r2SCAN+U run on mullite-type Bi2Fe2Ga2O9, (010) surface, top layer Bi, then 2 O and Ga finished: moment within spheres of topmost atoms (Fe) = 3.93 μB
r2SCAN with HSE06 band edges run on monoclinic TiSi2O6 (space group C2/c) (remark: only lower bounds) finished: p type limit above valence band = 1.43 eV, n type limit below conduction band = -1.03 eV
HSE06 hybrid DFT run on α-quartz germanium dioxide, O-vacancy-assisted migration of O-site F, 3+ charge state (remark: The guest and the vacancy have formal charges of one sign, so they may repel, and be kept together only by the definition; In r2SCAN a form with the empty site further from the guest, or the host further rearranged, lies up to 0.2 eV below the lowest compact form; this method missed its lab check) finished: migration barrier (along [0 0 1]) = 2.40 eV
HSE06 hybrid DFT run on orthorhombic lead aluminate (space group Ama2), (100) surface, top layer AlO, then O, from the bulk band edges finished: ionization potential = 7.78 eV
r2SCAN with HSE06 band edges run on CsSi(P2O7)F (space group P21), Cl on O's site, site 2a at 0.3 0.39 0.41, in the growth that favours it most (remark: further charges may be stable) finished: formation energy with Fermi level at valence band top (charge +1) = -2.21 eV, formation energy with Fermi level at valence band top (charge 0) = 2.12 eV, formation energy with Fermi level at valence band top (charge -1) = 5.84 eV
HSE06 hybrid DFT run on Sb2F7 (space group P21/m), S on F's site, site 2e at 0.34 0.25 0.62 finished: transition level above valence band (+3/+1) = 1.52 eV, transition level below conduction band (+3/+1) = 3.83 eV, transition level above valence band (+1/0) = 2.26 eV, transition level below conduction band (+1/0) = 3.09 eV, transition level above valence band (0/-1) = 2.42 eV, transition level below conduction band (0/-1) = 2.93 eV
r2SCAN meta-GGA run on orthorhombic BiTi8O7 (space group Cmmm), Co as a dilute alloying solute (remark: it replaces Bi; with a chemical potential of -0.05 eV for the replaced atom) finished: heat of solution from its element = -0.50 eV
r2SCAN meta-GGA run on Ba10Al3Ge7 (space group P63/mcm), (10-11) surface, ending in AlGe over Ba finished: work function = 2.56 eV
DD-RSH-CAM run on tetragonal Ga3AlP4 (space group I-42m), point defect H_i finished: transition level above valence band (+1/-1) = 1.36 eV, transition level below conduction band (+1/-1) = 1.00 eV
DD-RSH-CAM run on Si2ON2 (space group Cmc21), Al on Si's site (remark: further charges may be stable) finished: emission width at 300 K (electron capture at charge 0) = 0.84 eV
HSE06 hybrid DFT run on tetragonal strontium zirconate (space group I4/mcm), (101) surface, top layer half a plane of SrO, then O, from the bulk band edges finished: electron affinity = 2.04 eV
HSE06 hybrid DFT run on orthorhombic Bi2OS2 (space group Cmc2_1), (150) surface, top layer BiS, then Bi, from the bulk band edges finished: ionization potential = 5.34 eV
r2SCAN meta-GGA run on tetragonal YbAu4 (space group I4/m), (121) surface, top layer YbAu4, then YbAu4 finished: outer atoms move out from slab middle (Au) = 0.00 Å, outer atoms move out from slab middle (Yb) = 0.10 Å
r2SCAN with HSE06 band edges run on rhombohedral Sr3Sc4O9 (space group R3), point defect V_O, at (0.01, 0.57, 0.03) on the 9b Wyckoff position (remark: The perfect crystal gains by a distortion that a defect or a carrier set off in another calculation, so it is probably unstable at 0 K, and these numbers are for the undistorted form) finished: unpaired electrons (charge +2) = 0.00, unpaired electrons (charge +1) = 1, unpaired electrons (charge 0) = 0.00, unpaired electrons (charge -1) = 1
r2SCAN with HSE06 band edges run on CaSiN2 (space group Pbca), interstitial N (remark: further charges may be stable) finished: zero phonon line (electron capture at charge 0) = 2.79 eV, relaxation energy (electron capture at charge 0) = 1.01 eV, mean phonon energy (electron capture at charge 0) = 93 meV, lower bound on the Huang Rhys factor (electron capture at charge 0) = 10.9, classical barrier to nonradiative capture (electron capture at charge 0) = 0.78 eV, emission peak if radiative (electron capture at charge 0) = 1.77 eV
r2SCAN meta-GGA run on cubic TiAuIn (space group F-43m), (100) surface, top layer half a plane of Au, then TiIn, from the bulk band edges finished: ionization potential = 4.63 eV